AgSbTe3 in #12 by r²SCAN+rVV10 => volume 31 Å³ per atom